crystal & symmetry & case & theory & result \\
\hline
AgCuHgGeSe4 & I-4, tetragonal & - & PBEsol & lowest ω_opt(Γ) (< 0 if imaginary) 25.06 cm⁻¹; directionally averaged lattice thermal conductivity κL at 300 K 0.994 W m⁻¹ K⁻¹; κph ∥ c at 300 K 0.916 W m⁻¹ K⁻¹; direction-averaged lattice contribution to the thermal conductivity at 300 K with every element isotopically pure 0.999 W m⁻¹ K⁻¹ \\
MgLaScIn & F-43m, cubic & - & AM05 & lowest ω_opt(Γ) (< 0 if imaginary) 123.8 cm⁻¹ \\
Ba3GaO & Pm-3m & - & MACE-MPA-0 (machine-learned potential) & lowest ω_opt(Γ) (< 0 if imaginary) 23.38 cm⁻¹ \\
Na2LaBiTe4 & P2/m, monoclinic & - & PET-MAD-S 1.6 (machine-learned potential) & lowest ω_opt(Γ) (< 0 if imaginary) 33.22 cm⁻¹ \\
xenotime-type gadolinium orthoarsenate & - & sheared by +1.12% between the [110] and [001] axes & PBEsol & lowest ω_opt(Γ) (< 0 if imaginary) 81.52 cm⁻¹ \\
InB3As4 & R3m & at 10 GPa & PBEsol & lowest ω_opt(Γ) (< 0 if imaginary) 28.67 cm⁻¹ \\
Sn2Hg2ZnS5 & I-4m2, tetragonal & - & MACE-MPA-0 (machine-learned potential) & lowest ω_opt(Γ) (< 0 if imaginary) -61.96 cm⁻¹ \\
NiCuN & P4/nmm, tetragonal & at 12 GPa & CHGNet 0.3.0 (machine-learned potential) & lowest ω_opt(Γ) (< 0 if imaginary) 29.48 cm⁻¹ \\
Ba2LaNbO6 & I4/m, tetragonal & +1.6% axial strain along [100] at fixed cross-section & HSE06 & lowest ω_opt(Γ) (< 0 if imaginary) -67.16 cm⁻¹ \\
La2TiNbGe2 & P-4m2 & - & HSE06 & lowest ω_opt(Γ) (< 0 if imaginary) 81.91 cm⁻¹ \\
PbSn4S5 & C2/m, monoclinic & - & PET-MAD-S 1.6 (machine-learned potential) & lowest ω_opt(Γ) (< 0 if imaginary) -57.22 cm⁻¹ \\
YNiCu & P-6m2, hexagonal & - & r2SCAN & lowest ω_opt(Γ) (< 0 if imaginary) 122.4 cm⁻¹ \\